Simulation summary

At the GGA-PBE level, ErAgOS (I-4m2) shows a DOS spin polarization near EF of -95.52 % and a highest spin moment of any atom of 2.743 μ_B.

According to GGA-PBEsol, orthorhombic AgCo2Sn (Pmm2) has a DOS spin polarization near EF of -64.15 % and a highest spin moment of any atom of 1.307 μ_B.